First-principles data

| formula | space group | case | method | remark | isotropic ⁵⁵Mn hyperfine coupling a [MHz] | axial ⁵⁵Mn hyperfine coupling b (A∥ = a + 2b) [MHz] |
|---|---|---|---|---|---|---|
| hexagonal La2O3 | P-3m1 | Mn on La's site, charge +2, spin 1, about C3v symmetry, nucleus: Mn with 4 O at 1.68 to 1.73 Å, part of the defect and with the most spin | PBEsol on HSE06 geometries | transition-metal guests' couplings missed their lab check; the orbital term is left out, and may be large | -96.5 | 44.4 |
| zinc-blende SiGe | - | Si-site Mn, an ordered alloy, charge -2, spin 5/2, about Td symmetry, nucleus: Mn with 4 Ge at 2.46 Å, part of the defect and with the most spin | PBEsol on HSE06 geometries | transition-metal guests' couplings missed their lab check; the orbital term is left out, and may be large | -30.0 | 0.00 |
| rutile TiO2 | - | Ti-site Mn, charge -2, spin 5/2, about D2h symmetry, nucleus: Mn with 6 O at 2.07 to 2.11 Å, part of the defect and with the most spin | PBEsol on HSE06 geometries | transition-metal guests' couplings missed their lab check; the orbital term is left out, and may be large | -121 | 0.93 |
| wurtzite GaN | - | pair made of Ga-site Mn and N-site S, charge 0, spin 5/2, about Cs symmetry, nucleus: Mn with 3 N at 2.02 to 2.03 Å and 1 S at 2.33 Å, part of the defect and with the most spin | DD-PBE0 on HSE06 geometries | transition-metal guests' couplings missed their lab check; the orbital term is left out, and may be large | -63.9 | -3.22 |
| tetragonal SrTiO3 | I4/mcm | Mn on Ti's site, charge 0, spin 3/2, about C1 symmetry, nucleus: Mn with 6 O at 1.86 to 1.96 Å, part of the defect and with the most spin | PBEsol on HSE06 geometries | transition-metal guests' couplings missed their lab check; some of the distortion may be the host's own; its structure isn't quite that of the measured centre; the orbital term is left out, and may be large | -117 | 0.87 |
| 3C-SiC | F-43m | Mn on Si's site, 3C polytype, charge +1, spin 1, about Td symmetry, nucleus: Mn with 4 C at 1.92 Å, part of the defect and with the most spin | HSE06 | transition-metal guests' couplings missed their lab check; may be spin-contaminated; the orbital term is left out, and may be large | -65.5 | 0.00 |